Simulation summary

- amorphous In-Ga-Zn-O (In:Ga:Zn = 4:2:3), O atom (bonded to 4 Zn at 1.91 to 1.97 Å), defect-free quenched configuration #2: DFT-r2SCAN (remark: such values missed their lab check; a learned potential made the glass) ¹⁷O quadrupole coupling constant (C_Q) -1.76 MHz, quadrupole asymmetry parameter η 0.55
- Si (elemental silicon) (Fd-3m), Cu interstitial at the (111) coherent twin boundary, q = +1, with respect to the lowest-energy site in the bulk: PBEsol on rescaled r²SCAN geometries (VASP) (remark: not checked against measurements) site energy at 2.8 Å from the fault center with 4 Si neighbors -0.029 eV
- single W atom on freestanding graphene with a H-terminated four-atom hole (one C and its three neighbours), one H on each of 6 rim atoms: rev-vdW-DF2 on r²SCAN+rVV10 geometries (remark: the same calculation in r2SCAN+rVV10 missed its lab check; a lower state that displaces an atom of the sheet isn't counted) E_bind at the most favourable binding site, free-atom reference, positive when bound 2.83 eV, energy of the lowest-energy site referenced to the adatom on the pristine sheet -2.15 eV
- stack of two identically oriented WSe2 monolayers gliding from the AbA BcB to the AbA CaC arrangement, anion sites in capitals, lowest plane first, at a biaxial strain of +2%: DFT (LDA) (remark: the same calculation in r2SCAN+rVV10 missed its lab check) shear DW width (FK model) 3.53 nm
- gas-phase reaction Mo(CO)5(SMe2) → Mo(CO)5 + Me2S: ωB97M-V//PBE0-D3(BJ) (remark: this method missed its lab check) bond dissociation enthalpy (BDE) at 298 K 130.4 kJ/mol, ΔrG (298 K, 1 bar) 82 kJ/mol, ΔrG (500 K, 1 bar) 47 kJ/mol, ΔrG (700 K, 1 bar) 12 kJ/mol
- a-In-Ga-Zn-O (In:Ga:Zn = 2:2:1) containing an H_i defect, 168-atom model no. 8: DD-PBE0 (remark: a learned potential made the glass; the activation energy is too high, to judge by measurements) percolation barrier for migration, referenced to the deepest site, charge +1 1.28 eV
- amorphous InGaZnO4 cooled from the melt at 270 K/ps, In atom (neighbours O at 2.13, 2.13, 2.20 and 2.30 Å; H at 1.72 Å; nearest metal Zn at 3.19 Å; 1.72 Å from the defect) at interstitial H (charge -1; as H on metal; nearest metals In at 1.7 Å, Zn at 3.0 Å, Ga at 3.2 Å, Zn at 3.4 Å and Zn at 3.5 Å): LAK on r²SCAN geometries (remark: such values missed their lab check, which had only other elements; a learned potential made the glass; usually not the lowest form at this charge) ¹¹⁵In nuclear quadrupole coupling constant (C_Q) -344 MHz, quadrupole asymmetry parameter η 0.84
- aqueous cleavage of the Si-O bond of SiF3-OAs(OH)2 (a cluster model of arsenic-doped oxide) by water (helped by H3PO4), 1 M etchant, 3 more waters treated explicitly, associative channel: B3LYP-D4/C-PCM (remark: this method missed its lab check) Gibbs free energy increase at 25 °C between the two points that define the ωB97M-V barrier 21.3 kJ/mol